TiN(001)/monoclinic ZrO$_{2}$(010)/TiN(001) capacitor with excess oxygen (5.5 atoms/nm²), Ti atom (bonded to 3 O at 1.91 to 2.14 Å and 4 N at 2.07 to 2.58 Å; bonded to the added O; 0.4 Å outside the electrode's outer plane) at O on N's site (in the electrode's outer plane) in a stack by LAK ΔSCF on r2SCAN geometries (remark: atoms' shifts narrowly missed their lab check; one small model of the interface) -> Ti 2p3/2 CEBE (zero at E$_{F}$, scale calibrated to one measured line) 456.41 eV, Ti 2p binding energy shift with respect to the average peak position within the electrode without the defect 1.50 eV
reaction AlCl3* → AlCl2* + Cl* on Al-terminated θ-CuAl2(001) precovered with 1.1 iPr-amd per nm², 1.83 nm² cell, iPr-amd: N,N'-diisopropylacetamidinate by harmonic transition-state theory on rev-vdW-DF2 (remark: this method missed its lab check on clean surfaces' barriers; may be too fast, as any rise to the separated fragments isn't counted) -> log10(k$_{1}$/s⁻¹), forward step, T = 200 °C 9.8, log10(k$_{1}$/s⁻¹), forward step, T = 300 °C 10.3, log10(k$_{1}$/s⁻¹), forward step, T = 400 °C 10.7, log10 of the unblocked reaction probability per gas-surface encounter at 300 °C (no blocking by the layer) 0.0
three-step thermal ALD cycle Ru(chd)(CO)$_{3}$ → O$_{3}$ → H$_{2}$ depositing Ru on Ru(10$\bar{1}$5), doses: 10 Pa for 2 s then 100 Pa for 10 s then 100 Pa for 10 s, with 5 s purges, chd: 1,3-cyclohexadiene by a mean-field microkinetic model on RPBE//rev-vdW-DF2 (worse than guessing on published processes) (remark: this model missed its lab check; every site acts as a step edge in the model; the precursor already loosens a ligand as it lands; the model has no sink for the precursor's carbon, so any that stays limits growth; saturation is unsure, as dense layers rebuild the surface; unlimited, CVD-like growth from an endless supply of gas) -> net per-cycle Ru growth at 200 °C 2.3 atoms/nm²
a-InGaZnO (In:Ga:Zn = 1:2:1), In atom (bonded to 5 O; 3.62 Å from the defect) at an O vacancy (charge +2; the missing O was bonded to 2 Ga and 2 Zn; nearest metals Ga at 2.1 Å, Zn at 2.2 Å, Zn at 2.5 Å, Ga at 2.6 Å and Ga at 3.4 Å) by LAK on r2SCAN geometries (remark: such values missed their lab check, which had only other elements; a learned potential made the glass) -> ¹¹⁵In C_Q 326 MHz
initially clean W(110) surface with H at a coverage of 3.5 × 10¹⁴ cm⁻², recoil ejection of W from the surface, W pushed directly away from the surface along its normal, 10 W-W and 1 W-H bonds holding it, 1.06 Å beneath the uppermost atom, 0.85 nm² cell at 0 K by r2SCAN -> average W-W bond length to the surface before the kick 2.89 angstrom, pre-kick W-H surface-attachment bond length 2.04 angstrom, Bader effective charge of the struck tungsten atom before momentum transfer 0.07 e, mean Bader charge on the bonded H neighbors before the kick -0.45 e, mean Bader charge on the bonded W neighbors before the kick 0.05 e
adsorption system BOC(CH$_{3}$)(CHC(CH$_{3}$)(O)) on rhodium (100) by r2SCAN+rVV10//rev-vdW-DF2 (remark: the same calculation in rev-vdW-DF2 missed its lab check) -> formation energy referenced to gas-phase BH$_{3}$, H$_{2}$O, CH$_{4}$ and H$_{2}$ 1.41 eV
fluorinated β-Ga2O3(010), with 11.6 F per nm², ligand transfer F* + SiF3Cl → Cl* + SiF4, which hands Cl to a top Ga atom (originally bonded to 3 F and 2 O), 1.37 nm² cell by HSE06-D3(BJ)//r2SCAN+rVV10 (remark: not checked against measurements; the surface is metastable, as it has a lower form) -> binding energy of the reactant on the surface before reaction (negative if bound) -0.78 eV, E(adsorbed products) − E(separated reactants) -0.49 eV
reaction of Co(CH$_{2}$CHCH$_{2}$)(CO)$_{3}$ with H$_{2}$O$_{2}$ to form Co(OOH)(CO)$_{3}$ and CH$_{3}$CHCH$_{2}$ in the gas phase by ωB97X-D3(BJ) -> S(TS) − S(separated reactants) at 298 K and 1 bar on the singlet spin surface -164.5 J/(mol K), ΔZPE‡ (singlet, relative to separated reactants) -9.2 kJ/mol
gas-phase reaction Hf(CH3)2Cp2 + SiCl(OSiH3)3 → Hf(CH3)2CpCl + Si(OSiH3)3(cyclo[CHCHCHCHCH]), second reactant: a molecular model of a chloride; surface modeled: silica by ωB97X-D3(BJ) -> reaction entropy change ΔS at 298 K and a pressure of 1 bar 21.8 J/(mol K), ZPE correction to ΔH$_{rxn}$ -6.2 kJ/mol
Si$_{0.5}$Ge$_{0.5}$(100)-p(2×2) (clean, asymmetric-dimer model), C atom (bonded to 2 F and C, and to Si of the surface) of intact adsorbed hexafluorobutadiene, surface coverage 0.82 nm⁻² by PBEsol ΔSCF on r2SCAN+rVV10 geometries (remark: its lab check passed, but had no case like this; one random arrangement of the alloy) -> binding energy E$_{b}$ of the carbon 1s level with respect to the vacuum level of the surface without adsorbates (calibrated to one measured line) 293.41 eV
Si-I, substitutional platinum adjacent to substitutional tellurium, μ$_{tot}$(q = +2) = 0 μB, μ$_{tot}$(q = +1) = 1 μB by DD-r2SCAN (remark: such barriers missed their lab check, and real ones can be far lower) -> Marcus barrier height for electron trapping at the defect with charge +2 1.22 eV, classical barrier to hole trapping by the defect in charge state +1, from configuration-coordinate curves 0.02 eV, Marcus barrier for hole capture in charge state +1 0.02 eV
the aqueous cleavage of the Ti-N bond of Ti(NH2)3-NHTi(NH2)3 (a cluster model of a nitrogen-rich nitride of Ti) by HO2⁻ (keeping its O-O bond), 3 further explicit waters, etchant at 1 mol/L, a path on which the metal first binds the new group by LC-ωPBE-D3(BJ)/SMD//B3LYP-D4 (remark: this method missed its lab check; in ωB97M-V/SMD it lies below a neighboring minimum, so is no barrier from that side; includes the metal's uptake of water; the metal may hold too few waters; forms with a further bridge, which can be much lower, were left out) -> G(TS2) − G(separated reactants) for H transfer at 25 °C -332.0 kJ/mol
bixbyite In2O3 (Ia-3), N on O's site next to a vacancy of In, charge +1, spin 1/2, on the In site with 6 O at a mean 2.19 Å, about C1 symmetry, nucleus: In with 6 O at 2.11 to 2.39 Å, 3.55 Å from the atom with the most spin by PBEsol on HSE06 geometries (remark: this charge is never the stable one) -> quadrupolar coupling constant C$_{Q}$ of ¹¹⁵In 264 MHz, site spin magnetisation (Voronoi-cell integration) 0.004 electrons
gaseous TiHF, name: fluorohydridotitanium by binary-encounter-Bethe (BEB) theory on G0W0 levels//ωB97X-D3(BJ) (remark: not checked against measurements) -> maximum of the total ionization cross section σ$_{ion}$(E) for electron collisions 5.96 Å², electron kinetic energy at the ionisation cross-section peak (E$_{peak}$) 84 eV
alpha-Al2O3 (R-3c), Tc on Al's site, net spin 2 μB at charge 0 and 1 μB at charge -1 by HSE06 (remark: such energies were too low in their lab check) -> classical (Franck-Condon) emission energy for radiative electron capture at charge 0 1.58 eV, vertical photoionisation energy for electron release from charge state -1 3.73 eV, vertical emission energy for recombination of a valence band hole with the defect in charge state -1 4.38 eV, vertical photoionisation energy for hole release from charge state 0 6.53 eV
a-InGaZnO (In:Ga:Zn = 5:1:3), O atom (of those within 4 Å) whose 1s level changes most at an O vacancy (charge +2) by r2SCAN ΔSCF (remark: not checked against measurements; a learned potential made the glass; without the cell's charged background, about 0.2 eV higher per unit of positive charge; some sites aren't minima in HSE06; some sites include a lasting rearrangement of the glass) -> mean O 1s binding energy of 27 sites minus that of all O atoms in the defect-free film 0.20 eV, O 1s core-level binding energy shift relative to the O average in the defect-free film (minimum over 27 sites) -0.75 eV, maximum ΔE$_{B}$(O 1s) over 27 sites, referenced to the mean for O in the defect-free film 1.04 eV, average O 1s binding energy of the 6 sites bonded to 2 In and 2 Zn minus the average for O in the defect-free film 0.43 eV, average O 1s binding energy of the 5 sites bonded to 3 In and 1 Zn minus the average for O in the defect-free film 0.38 eV
monoclinic ZrO$_{2}$ (P2$_{1}$/c, No. 14), calcium replacing zirconium, charge -1, spin 1/2, about C1 symmetry, nucleus: Zr with 7 O at 2.04 to 2.24 Å, 2.12 Å from the atom with the most spin by HSE06 (remark: this charge is never the stable one; the isotropic part lacks core polarization) -> ⁹¹Zr anisotropic hyperfine coupling constant b (A∥ = a + 2b) 0.61 MHz
HfN (Fm$\bar{3}$m, No. 225), vacancy-mediated migration of iron, at a Hf lattice site with a paired Hf vacancy, rich limits bounded by the pure elements or by spontaneously forming vacancies, no competing compounds included by RPBE on r2SCAN geometries (remark: the same calculation in r2SCAN missed its lab check; diffusion in real samples may be far faster) -> diffusion activation energy at the equilibrium vacancy concentration under Hf-rich conditions 3.58 eV, diffusion activation energy at the equilibrium vacancy concentration under N-rich conditions 2.82 eV
TiSi (Pnma, No. 62), platinum replacing silicon, element-rich limits at μ$_{i}$ = μ$_{i}$(pure element) or where a vacancy formation energy reaches zero, other compounds neglected by RPBE on r2SCAN geometries (remark: not checked against measurements) -> defect formation energy of dissolved Pt, Ti-rich chemical potentials, bulk Pt reference -1.14 eV, defect formation energy of dissolved Pt, Si-rich chemical potentials, bulk Pt reference 0.34 eV
F-43m GaAs containing 3.4×10²⁰ cm⁻³ of Tl_Ga defects (1.56% of Ga sites), neutral dopants on a regular lattice, r2SCAN cell of the dopant-free crystal, SOC off by r2SCAN (remark: not checked against measurements) -> cell volume times rms matrix element of the dopant potential between conduction states separated by 0.96 Å⁻¹ and lying 0.43 eV from the band edge 12 eV Å³
HfSiO4 (I41/amd), La on Hf's site next to Ti on Hf's site, in its lowest form at each charge by DD-r2SCAN (remark: the supercell may bias an open shell's anisotropy; not checked against measurements) -> lowest principal value of the force dipole tensor at defect charge q = 0 (positive when it dilates the crystal) 14.9 eV, intermediate principal elastic dipole component, charge 0 (sign convention: positive = expansive) 18.4 eV, largest principal value of the elastic dipole tensor in charge state 0 (positive for lattice expansion) 22.5 eV
one oxygen atom introduced into the amorphous Ti$_{35}$Si$_{22}$N$_{43}$ structure, one supercell, lowest-energy site, Si at 1.67 and 1.70 Å and Ti at 2.27 Å, without ZPE by r2SCAN (remark: not checked against measurements; a site's energy may be too low, if the glass itself settled; a cell of the glass isn't fully settled; a most stable site has a host atom moved to another place, and a lower one may have been missed; a learned potential made the glass) -> ΔE$_{sol}$ per atom from triplet O$_{2}$(g) at the lowest-energy site -5.13 eV
a-InGaZnO (In:Ga:Zn = 2:1:1), Zn atom (bonded to 6 O at 2.07 to 2.21 Å), pristine, quenched model 8 by r2SCAN with semicore states (remark: such values missed their lab check; a learned potential made the glass) -> ⁶⁷Zn quadrupolar coupling constant C_Q 7.4 MHz
reaction of F⁻ with the SiGe oxide cluster model Ge(OH)$_{3}$-OSiH$_{3}$ that breaks the Ge–O bond in aqueous solution, 1 M etchant, 6 more waters treated explicitly, associative channel by r2SCAN-D4/SMD//B3LYP-D4 (remark: this method missed its lab check) -> effective activation Gibbs energy at 25 °C (maximum rise above the lowest preceding minimum, reactants included) 46.7 kJ/mol, log₁₀(k$_{TST}$/s⁻¹) per bond (25 °C, [etchant] = 1 M) 4.6
S-doped 4H-SiC (P6₃mc, 3.0×10²¹ cm⁻³, 6.25% of C sites substituted), neutral dopant in a periodic supercell, hexagonal site with 4 Si neighbors, undoped r2SCAN lattice parameters, 3m site symmetry, without SOC by LAK on r2SCAN geometries (remark: not checked against measurements; the structure may be peculiar to so small a cell; another form is close in energy, and other methods may prefer it) -> calculated in-gap impurity band centroid above the valence band edge 1.40 eV, calculated lower edge of the in-gap impurity band relative to the VBM 0.31 eV, calculated energy above the VBM of the top of the impurity band in the bandgap 1.96 eV, filling fraction of the dopant-induced band in the gap 100 %, S character of the in-gap impurity band 8 %, proportion of the impurity-induced gap states on the sulfur atom's nearest neighbours 38 %
β-Si$_{3}$N$_{4}$(0001) surface with 6.0 NH$_{2}$ and 6.0 NH groups per nm², O atom (in C2CoNO3; bonded to C; one of 2 alike) of the adsorbed product of the step Co(CO)3(NO) → Co(CO)2(NO)* + CO, surface coverage 0.67 nm⁻² by PBEsol ΔSCF on r2SCAN+rVV10 geometries (remark: not checked against measurements; the product may have lower forms; less sure, as electrons probably drifted into a level that the hole pulls down) -> chemical shift ΔE$_{b}$ of the oxygen 1s binding energy relative to oxygen bonded to carbon in Co(CO)$_{3}$(NO) vapour -2.82 eV
W segregated at the Σ9 (114)[1$\bar{1}$0] symmetric tilt grain boundary in fcc Ir, solute on the Ir site 2.9 Å away from the interface plane, boundary area of 1.25 nm² per solute atom by r2SCAN (remark: this method missed its lab check) -> E$_{seg}$ relative to a substitutional site in bulk Ir (negative if bound) 0.01 eV
decomposition of adsorbed SiH$_{2}$I$_{2}$ to adsorbed SiHI$_{2}$ and adsorbed H on silicon-terminated C54 TiSi$_{2}$(111) with 8.8 preadsorbed bromine atoms per square nanometer, slab area 1.36 × 10⁻¹⁴ cm² per cell by harmonic transition-state theory on r2SCAN+rVV10//rev-vdW-DF2 (remark: the same calculation in rev-vdW-DF2 missed its lab check on clean surfaces' barriers; the layer has a lower arrangement that the search missed; the barrier may be too high, as the path starts above the reactants' lowest state; the surface itself rearranges; counts from the reactant's rearranged layer; the top may be too high, as its layer is in a higher form than the reactant's; the search may have missed a lower arrangement of the layer; may include a further rebuilding of the surface; the layer is metastable) -> log10 of the unblocked reaction probability per gas-surface encounter at 300 °C (no blocking by the layer) -19.7
a-SiO$_{2}$ (4.1 OH/nm²), band of the O-H stretch of hydrogen-bonded OH bonded to Si (the higher in wavenumber of 2 such; one mode per cell) at the reacting site after the step O-H* + O-Hf(OH)3* → (O)2Hf(OH)2* + H2O (earlier: HfCl4 binds at O-H and loses Cl as HCl, then H2O replaces the grafted group's Cl with OH, releasing HCl (three times)), computational cell 1.5 nm² in area by r2SCAN+rVV10 (remark: such values missed their lab check in r2SCAN+rVV10; one small patch, and a learned potential made the glass; the product may have lower forms; rough for a hydrogen-bonded group) -> anharmonic vibrational frequency in the Morse approximation 3168 cm⁻¹
free-standing monolayer 1H-MoS$_{2}$ with three empty S columns encircling one ring and one adsorbed Ca atom, at the saddle point for penetration through the sheet by r2SCAN+rVV10 -> out-of-plane distance from the centre plane of the sheet 2.29 angstrom, net Bader charge of Ca 1.47 e, atomic moment of calcium by Hirshfeld analysis 0.07 Bohr magnetons, net spin magnetization 0.0 Bohr magnetons, d$_{min}$(Ca–S) 2.70 angstrom, d$_{min}$(Ca–Mo) 3.01 angstrom
m-HfO$_{2}$, niobium replacing hafnium adjacent to yttrium replacing hafnium, charge +1, spin 1/2, about C1 symmetry, nucleus: O with 1 Nb at 1.88 Å, 1 Hf at 2.20 Å and 1 Y at 2.23 Å, 2.88 Å from the atom with the most spin by DD-PBE0 on HSE06 geometries -> isotropic part of the ¹⁷O hyperfine tensor -3.59 MHz, anisotropic ¹⁷O hyperfine coupling constant b (A∥ = a + 2b) -3.45 MHz, ¹⁷O quadrupole coupling constant -0.78 MHz, site spin magnetisation (Voronoi-cell integration) 0.018 electrons
clean (110) surface of copper, recoil ejection of Cu from the surface, kick polar angle 50° measured from the outward normal, azimuth drawn at random among open directions, outermost Cu having 7 Cu–Cu bonds to the surface, cell of 0.72 nm² at 0 K by r2SCAN+rVV10 on r2SCAN geometries (remark: the same calculation in r2SCAN missed its lab check on differences between elements' cohesive energies) -> rigid dissociation energy for loss of neutral Cu (no atoms relaxed) 4.48 eV